{"compound": "BiSbF", "space_group": "P1", "method": "r2SCAN+rVV10", "ΔEf [eV per atom]": -1.14}
{"compound": "Pt2TaB", "space_group": "P-3m1", "method": "r2SCAN meta-GGA", "ΔEf [eV per atom]": -0.65}